Calculated properties

| compound | space group | case | method | computed band gap [eV] |
|---|---|---|---|---|
| ordered AuIn0.5Ga0.5Te2 | P1, #1 | - | r²SCAN+rVV10 | 0.37 |
| TiVGe | I4/mmm, #139 | uniaxially strained by -0.5% along [100] | HSEsol | 0.00 |